Simulation summary

Q: What does DFT-HSE06 give for a neutral Al vacancy (VAl) in rhombohedral Al3PO7 (space group R3m) (33-atom cell, from the pure elements)?
A: The formation energy E_f is 13.36 eV.